DFT results

According to r2SCAN, Cu1 Ga1 O6 Si1 Sn1 in R3 has a ΔH_mix relative to CuGaSn2O6 (R3) and CuGaSi2O6 (R3) of -1.078 meV/atom.